Calculated properties

1. YInN2 [R-3m]: r²SCAN density 7.08 g/cm³, energy above competing phases 80 meV/atom, cohesive energy 4.97 eV/atom
2. Y5B [Cmcm]: r²SCAN density 4.43 g/cm³, energy above competing phases 29 meV/atom, cohesive energy 4.59 eV/atom, states at Fermi level 0.77 per eV per atom